Calculated properties

formula & symmetry & case & method & work function φ [eV] \\
\hline
rhombohedral Hf3Pt2C2 & R-3m & (0001) surface plane & r2SCAN meta-GGA & 4.2 \\
tetragonal VMo7 & P4/mmm & (112) surface plane & r2SCAN meta-GGA & 4.5 \\
tetragonal Fe2CoRhPd & I4mm & (110) surface plane & r2SCAN meta-GGA & 4.7 \\
tetragonal PrNiRhAs2 & P4/nmm & (111) surface plane & r2SCAN meta-GGA & 4.1 \\